Simulation summary

Task: estimate the r2SCAN result for GaV3C2 (P6_3/mmc, hexagonal).
Answer: mean ε2 over 800–2500 nm (interband only, no Drude term) 33

Q: What does r2SCAN give for Zr3IrCu2 (Cmmm)?
A: The avg. Bader vol. (Zr) is 14.5 Å3, the avg. Bader vol. (Ir) is 25.3 Å3 and the avg. Bader vol. (Cu) is 18.1 Å3.